We ran DFT (PBE) on NbLi2OF5 [#144] and found that its calculated band gap is 4.14 eV.